Calculated properties

At the r2SCAN level, protactinium diantimonide in P4/nmm, #129 shows a formation energy per atom of -0.63 eV atom⁻¹. According to r2SCAN, Au3Ga intermetallic in P63/mmc, #194 has a net magnetization of 0.00 μ_B/atom. According to PBE, LuCo2Ge2 in I4/mmm has a formation energy per atom of -0.55 eV atom⁻¹. At the r2SCAN+D4 level, Ge1 I3 Li1 in R3m, #160 shows a theoretical density of 4.48 g cm⁻³ and a signed distance to the hull of all other phases (positive above) of 49 meV atom⁻¹. According to HSEsol, cesium zirconium telluride (Cs2ZrTe3) in Cmcm, #63 has a volume of 44.0 Å3/atom. At the r2SCAN+U level, actinium nickel technetium oxide (Ac2NiTcO6) in P2/c, #13 shows a computed lowest direct bandgap of 1.01 eV. According to r2SCAN, SmRh6Be2In in Fm-3m (remark: 4f levels left out) has a computed bandgap energy of 0.00 eV. At the PBE level, gadolinium vanadium boride (GdV2B6) in Immm, #71 shows a volume of 9.7 Å3/atom. At the r2SCAN+U level, potassium yttrium cobalt oxide (KYCo2O5) in P-421m, #113 shows a volume of 12.3 Å3/atom. According to r2SCAN+rVV10, Br1 Ca1 Fe1 O2 in Cmcm, #63 has a computed bandgap energy of 1.16 eV. According to r2SCAN, F6 Ge2 Mg1 in C2/c, #15 has a formation energy per atom of -2.74 eV atom⁻¹. At the PBE0 level, Br1 Co1 I1 in I212121, #24 shows a computed lowest direct bandgap of 4.40 eV and a theoretical density of 3.96 g cm⁻³. At the r2SCAN level, scandium gallium aluminum oxide (ScGaAl2O6) in R3, #146 shows a bulk modulus B of 221 GPa. According to r2SCAN+U, strontium tantalum vanadium oxide (Sr2TaVO6) in P4/mbm, #127 has a computed lowest direct bandgap of 0.69 eV. At the PBE level, yttrium magnesium nickel silicide (YMg3NiSi2) in P4/nmm, #129 shows a volume of 18.8 Å3/atom. At the PBE level, thallium dilead pentabromide in I4/mcm, #140 shows a net magnetization of 0.00 μ_B/atom.